Computed values

Compound  Space group  Method  Result
NiSeO2  P1  r²SCAN+U  Ni 3d orbital occupancy per atom 8.2; occupied Ni 3d band centre relative to the VBM -3.88 eV; Se 4p orbital occupancy per atom 3.0; occupied Se 4p band centre relative to the VBM -3.68 eV; O 2p orbital occupancy per atom 4.9; occupied O 2p band centre relative to the VBM -3.97 eV
Hg3MnBr8  R-3m  r²SCAN+U+rVV10  Hg 5d orbital occupancy per atom 10; occupied Hg 5d band centre relative to the VBM -5.73 eV; Mn 3d orbital occupancy per atom 5.2; occupied Mn 3d band centre relative to the VBM -3.15 eV; Br 4p orbital occupancy per atom 5.5; occupied Br 4p band centre relative to the VBM -1.84 eV
ScCo2Sb  Fm-3m  r2SCAN  Sc 3d orbital occupancy per atom 2.2; occupied Sc 3d band centre relative to E_F -2.51 eV; Co 3d orbital occupancy per atom 8.0; occupied Co 3d band centre relative to E_F -2.00 eV; Sb 5s orbital occupancy per atom 1.5; occupied Sb 5s band centre relative to E_F -11.07 eV
D03 Fe3Co  Fm-3m  r2SCAN  Fe 3d orbital occupancy per atom 6.8; occupied Fe 3d band centre relative to E_F -2.49 eV; Co 3d orbital occupancy per atom 7.8; occupied Co 3d band centre relative to E_F -2.64 eV
Nb2V3Ni  R-3m  r2SCAN  Nb 4d orbital occupancy per atom 4.3; occupied Nb 4d band centre relative to E_F -1.96 eV; V 3d orbital occupancy per atom 4.0; occupied V 3d band centre relative to E_F -1.66 eV; Ni 3d orbital occupancy per atom 8.7; occupied Ni 3d band centre relative to E_F -2.66 eV
PdSn(BO3)2  P-1  r2SCAN  B 2p orbital occupancy per atom 1.0; occupied B 2p band centre relative to the VBM -6.07 eV; O 2p orbital occupancy per atom 4.9; occupied O 2p band centre relative to the VBM -4.61 eV
HfZrTiNiPd3As4  Pm  r2SCAN  As 4p orbital occupancy per atom 3.8; occupied As 4p band centre relative to E_F -4.19 eV
Sr3Ir2Ge3  Cmcm  r2SCAN  Ir 5d orbital occupancy per atom 8.3; occupied Ir 5d band centre relative to E_F -2.59 eV; Ge 4s orbital occupancy per atom 1.6; occupied Ge 4s band centre relative to E_F -8.60 eV; Ge 4p orbital occupancy per atom 3.2; occupied Ge 4p band centre relative to E_F -2.65 eV
TiSb3(PO4)6  R3  r²SCAN+U  P 3p orbital occupancy per atom 1.0; occupied P 3p band centre relative to the VBM -7.91 eV; O 2p orbital occupancy per atom 4.9; occupied O 2p band centre relative to the VBM -5.57 eV
PuI2F  R3m  r²SCAN+rVV10  Pu 6d orbital occupancy per atom 1.4; occupied Pu 6d band centre relative to the VBM -3.59 eV; Pu 5f orbital occupancy per atom 5.2; occupied Pu 5f band centre relative to the VBM -1.03 eV; I 5p orbital occupancy per atom 5.1; occupied I 5p band centre relative to the VBM -2.37 eV
Ba2Au3Zn6  P-62m  r2SCAN  Ba 5p orbital occupancy per atom 6.0; occupied Ba 5p band centre relative to E_F -13.71 eV; Au 5d orbital occupancy per atom 9.8; occupied Au 5d band centre relative to E_F -4.89 eV; Zn 3d orbital occupancy per atom 10; occupied Zn 3d band centre relative to E_F -7.52 eV
Hf2AlC  R-3m  r2SCAN  Hf 5d orbital occupancy per atom 2.9; occupied Hf 5d band centre relative to E_F -2.86 eV; Al 3p orbital occupancy per atom 2.3; occupied Al 3p band centre relative to E_F -2.47 eV; C 2p orbital occupancy per atom 3.3; occupied C 2p band centre relative to E_F -3.60 eV
K2Sc2SnSe6  C2/m  r²SCAN+rVV10  Se 4p orbital occupancy per atom 4.8; occupied Se 4p band centre relative to the VBM -1.84 eV
BiInBr4  C2/c  r²SCAN+rVV10  Br 4p orbital occupancy per atom 5.3; occupied Br 4p band centre relative to the VBM -2.42 eV
Tl2PbZrSe4  C2/c  r²SCAN+rVV10  Tl 6s orbital occupancy per atom 1.9; occupied Tl 6s band centre relative to the VBM -5.05 eV; Tl 6p orbital occupancy per atom 1.0; Pb 6s orbital occupancy per atom 1.9; occupied Pb 6s band centre relative to the VBM -7.61 eV; Pb 6p orbital occupancy per atom 1.6
La8P3OSe4  R-3m  r²SCAN+rVV10  La 5d orbital occupancy per atom 1.9; occupied La 5d band centre relative to E_F -2.92 eV; La 4f orbital occupancy per atom 0.2; occupied La 4f band centre relative to E_F -2.42 eV; P 3p orbital occupancy per atom 3.7; occupied P 3p band centre relative to E_F -2.69 eV